When ZrW2Cr3N6 (P312) is calculated with MACE-MPA-0 (machine-learned potential), the atomic volume is 10 Å^3/atom.
When the Mg3TiRh4 (10-10) surface (R-3m) (6.3 Å thin film) is calculated with GGA-PBEsol, the density of states N(E) averaged over approximately EF ± 0.2 eV is 0.628 states/eV per atom.
When ZnGeSe (P3m1) is calculated with HSE06 hybrid DFT, the calculated Eg is 0.0 eV.
When substitutional vanadium in copper (with 6.25% vanadium) is calculated with HSE12s, the density of states N(E) averaged over approximately EF ± 0.4 eV is 0.247 states/eV per atom, the spin polarisation near the Fermi level is -2.58 %, the net spin magnetisation per cell is 2.889 Bohr magnetons and the maximum spin magnetic moment on a single atom is 2.502 Bohr magnetons.
When a Ni_Ga (q = 0) center (12-fold site) in YNi4Ga6 (P-6m2) (33-atom simulation cell) is calculated with r2SCAN meta-GGA, the density of states N(E) averaged over approximately EF ± 0.4 eV is 0.416 states/eV per atom.
When a Sn_P center in Be2PN3 (Cmc21) (1 of 6 replaced) is calculated with HSE06 hybrid DFT, the calculated energy separation between the highest filled and lowest empty states is 0.000 eV.
When Cd2Sn2Bi3Sb (C2) is calculated with PET-MAD-S 1.6 (machine-learned potential), the bulk modulus K is 38 GPa.
We ran HISS on the Pt2NiAl4 (10-10) surface (R-3m) (6.0 Å thin film) and found that its vacuum work function is 4.2 eV.
When a Mn_Cr center in chromium mononitride (I4/mmm) (1 of 16 replaced) is calculated with HSE06 hybrid DFT (remark: doubtful: it includes the strain energy of another functional's geometry), the ΔE_sub is 1.5 eV.
We ran PBEsol+DMFT on a (110) film of Zr3Fe2Rh (about 9 Å thick ({110} on the underlying cubic axes)) and found that its largest persistent d-electron local moment in the paramagnet is 0.382 Bohr magnetons, its largest instantaneous d-shell magnetic moment is 1.810 Bohr magnetons and its mass enhancement m*/m is 1.329.
We ran r2SCAN meta-GGA on the boric oxide-II (010) surface (6.9 Å thin film) and found that its electron affinity χ is 1.0 eV.
When Hf2WSi3C6 (P3m1) is calculated with GGA-PBEsol, the density of states N(E) averaged over approximately EF ± 0.4 eV is 0.219 states/eV per atom.
When a P_S center in PbFCl-type lanthanum fluoride sulfide (1 of 8 replaced) is calculated with r2SCAN+D3(BJ)-ATM, the net spin magnetisation per cell is 1 Bohr magnetons and the maximum spin magnetic moment on a single atom is 0.623 Bohr magnetons.
When a Ba_La center in LaYIrZn (F-43m) (1 of 8 replaced) is calculated with GGA-PBEsol, the density of states N(E) averaged over approximately EF ± 0.4 eV is 0.597 states/eV per atom.
When a Zr_Ca center in Ca2PtAu (Fm-3m) (1 of 16 replaced) is calculated with PET-OMat-S (machine-learned potential), the ΔE_sub is 0.0 eV.
We ran HSE06 hybrid DFT on Li4V4Os4Sn3Pb (P-43m) and found that its heat of formation is -0.2 eV per atom.
We ran HSEsol on a V_Si (q = 0) center (site 2 of 3) in Fe4AlSi3 (P4/mmm) (32-atom simulation cell) and found that its density of states N(E) averaged over approximately EF ± 0.4 eV is 0.328 states/eV per atom.
We ran MACE-MPA-0+D3(BJ) (machine-learned potential) on Cd2Hg4Se3S3 (P1) and found that its modulus of rigidity (Hill average) is 11.42 GPa, its modulus of elasticity (Hill average) is 31.82 GPa, its highest Gamma-point phonon wavenumber of the calculated cell is 257.2 cm^-1, its alloy formation enthalpy from the Cc parent compounds CdHg2Se3 and CdHg2S3 is 4.654 meV per atom, its Poisson's ratio from the Hill-averaged bulk and shear moduli is 0.394 and its isotropic aggregate VP is 3.086 km s⁻¹.
When a V_Bi (q = 0) center (site 1 of 2) in parkerite-type Ni3Bi2Se2 (28-atom supercell, referenced to the pure elements) is calculated with DFT-LDA (remark: doubtful: it includes the strain energy of another functional's geometry), the E_f is 1.3 eV.
We ran HSE06 hybrid DFT on Rb2Al2As2O (P-1) and found that its atomic volume is 24 Å^3/atom.
We ran HSE06 hybrid DFT on lutetium orthoniobate (C2/m) and found that its unit-cell parameter a is 13.29 angstrom, its unit-cell parameter b is 3.946 angstrom, its lattice constant c is 7.044 angstrom, its ρ_calc is 6.222 g/cc, its mean nearest-neighbor separation is 1.953 angstrom and its lattice angle β of the conventional cell is 106.5 degrees.
We ran SOGGA on a Si_i (q = 0) center in WTi2SiC4 (Pm) (32-atom simulation cell) and found that its density of states N(E) averaged over approximately EF ± 0.4 eV is 0.378 states/eV per atom.
We ran HSE06 hybrid DFT on a thin (001)-oriented layer of La3Ga2Ge4 (~8 Å thick, indexed on the ordered crystal's axes, outermost Ga replaced by In) and found that its calculated Eg is 0.0 eV.
When MgAg2In (Fm-3m) is calculated with PET-OMat-S (machine-learned potential), the atomic volume is 19 Å^3/atom.
We ran GGA-PBEsol on Cu2InAlTe4 (I-4) and found that its electron effective mass m* is 0.06 mₑ.
We ran GGA-PBEsol on the CaNi2In2 (100) surface (I4/mmm) (4.3 Å thin film) and found that its density of states N(E) averaged over approximately EF ± 0.2 eV is 0.717 states/eV per atom.
We ran GGA-PBEsol on a V_Ga (q = 0) center (site 2 of 4) in Ga4Al3As7 (Imm2) (28-atom supercell, referenced to the pure elements) and found that its E_f is 3.4 eV.
When Sr substituting for Y in Y3AuAl3Ge2 (P31m) (1 in 9) is calculated with r2SCAN meta-GGA, the density of states N(E) averaged over approximately EF ± 0.4 eV is 0.406 states/eV per atom.
When a Bi_Mg (q = 0) center in Mg3Rh3Bi (R-3m) (28-atom simulation cell) is calculated with OFR2, the density of states N(E) averaged over approximately EF ± 0.4 eV is 0.498 states/eV per atom.
We ran rVV10 on HfSbSe4 (C2/m) and found that its atomic volume is 27 Å^3/atom.
When a Zr_Hf center (14-fold site) in Hf3Ru4Al (R-3m) (1 of 12 replaced) is calculated with r2SCAN meta-GGA, the unit-cell parameter a is 4.494 angstrom, the lattice constant c is 21.97 angstrom, the average distance from the impurity site to the 14 nearest atoms is 2.940 angstrom and the per-atom volume change ΔV/V0 is 0.180 %.
When the SrMgPdGe2 (100) surface (I-4m2) (8.6 Å thin film) is calculated with HSE12s, the calculated Eg is 0.0 eV.